Computed values

| formula | space group | method | remark | magnetization M [Bohr magnetons per atom] |
|---|---|---|---|---|
| Gd2TiO5 | Pnma | r²SCAN+U | the magnetic order is undecided | 0.0 |
| ordered Ga0.5Al0.5N | P3m1 | r²SCAN+rVV10 | - | 0.0 |